First-principles data

r²SCAN+rVV10 run on orthorhombic La3Ni2Si3 [Cmcm, no. 63], (010)-oriented surface, thickness t = 10.9 Å finished: surface energy = 1.08 J/m^2